Simulation summary

HISS run on Al3O2SY9 in P-3m1, +0.75% uniaxial strain along [0001] finished: density of states within about 0.4 eV of the Fermi level = 0.581 states/eV per atom